Computed values

crystal	case	functional	remark	ΔE_seg for the lowest-energy segregation site, bulk NiSi2 substitutional reference (negative = attractive) [eV]
substitutional Sb on Si sites at the Σ11 (113)[1-10] symmetric tilt grain boundary of fluorite-type NiSi2	1 solute atom per 0.72 nm²	RPBE	not checked against measurements	-1.55